Task: estimate the PET-OMat-S (machine-learned potential) result for Hg2Cd2Mg2S4TeSe (Cm, monoclinic) (2 + 2 superlattice).
Answer: formation energy -0.7 eV/atom

Task: estimate the PBEsol result for Ag6Cu4ScZr (Pmn21, orthorhombic) (2 + 2 superlattice).
Answer: formation energy -0.1 eV/atom

Q: What does WC give for Cu2LaCaSi2Ge2 (Cm, monoclinic) (2 + 2 superlattice) (remark: doubtful: it includes the strain energy of another functional's geometry)?
A: The formation energy is -0.5 eV/atom.

Q: What does rSCAN give for Cu4Ge2TeSSe4 (Cm) (1 + 1 superlattice)?
A: The formation energy is -0.3 eV/atom.